Calculated properties

Calculations on polar orthorhombic ZrO₂ (space group Pca2_1) with 6.25% of the cations replaced by V and 3.12% of the anions replaced by N (stress-free, one quasi-random Zr30V2O62N2 cell, uniform polarization reversal with oxygen crossing the cation planes, through Pbcm) with HSE06 on r2SCAN+rVV10 geometries yield a calculated electronic band gap (at the transition state) of 3.79 eV.